## Ti2NbCo3 in Imma, (001) surface, 5.9 Å film
DFT (PBEsol) results
work function Φ: 4.15 eV

## TaMnCo$_{2}$ in Fm$\bar{3}$m, cubic, (1 1 0)-oriented surface, 6.2 Å film
vdW-DF-C09 results
remark: doubtful: the result may owe much to the strain of another method's geometry
work function Φ: 4.36 eV

## VMoMn$_{4}$ in F$\bar{4}$3m, cubic
HSEsol results
density of electronic states g(E) within roughly 0.4 eV on either side of the Fermi level: 0.784 states/eV per atom

## Li$_{2}$TlAsS$_{4}$ in I$\bar{4}$2m, tetragonal
AM05 results
ΔE$_{f}$: -0.59 eV/atom